r2SCAN+rVV10 gives Fm-3m Co2MnGa(110) on Pm-3m ScRh3(110) a work of separation of 4.41 J/m², a shortest distance across of 2.50 Å and a contact potential of 0.42 eV. r2SCAN with HSE06 band edges gives Pt3Zn on GaN(000-1) (remark: this method failed its lab check) an electron barrier of 1.74 eV and a hole barrier of 1.41 eV.